DFT results

TiNbMo₂N₄ (space group No. 8) by LDA (remark: doubtful: it includes the strain energy of another functional's geometry) => E_f -1.20 eV per atom
SrZrC₂I₂ (space group No. 8) by PBEsol (remark: doubtful: it includes the strain energy of another functional's geometry) => E_f -0.73 eV per atom
Mn6FeNi7 (space group P4/mmm) by PW91 (remark: doubtful: it includes the strain energy of another functional's geometry) => E_f -0.09 eV per atom
Sc4Os2InAl (space group Pmmm) by PBE => E_f -0.51 eV per atom
LuCr₄Si₈ (space group No. 139) by PBE => E_f -0.24 eV per atom
GeC (germanium carbide) (space group No. 194), started as NiAs type by PBEsol+D3(BJ) => E_f 1.20 eV per atom
MgCu₂TiTe₄ (space group No. 82) by PBE => E_f -0.40 eV per atom
PbMnS3 (space group P63mc) by PBE => E_f -0.40 eV per atom
Fe₂PtNi (space group No. 47) by PBE => E_f -0.14 eV per atom
SnZnO₂ (space group No. 8) by LDA (remark: doubtful: it includes the strain energy of another functional's geometry) => E_f -1.44 eV per atom
TaSiC₂ (space group No. 156) by PBE (remark: doubtful: it includes the strain energy of another functional's geometry) => E_f 0.02 eV per atom
ZrSi₃C₂Ge₂ (space group No. 156) by LDA => E_f 0.10 eV per atom